Q: What does HSE06 give for an O vacancy complexed with NH near the m-HfO$_{2}$(001)/a-SiO$_{2}$ heterointerface (0.7 Å into the monoclinic HfO2 from interface 1) (remark: one site in one model; the passivant doesn't stay bonded at the defect; the defect moves or rebonds away from this site; this method missed its lab check)?
A: The transition level above valence band of monoclinic HfO2 (+4/+3) is 1.11 eV.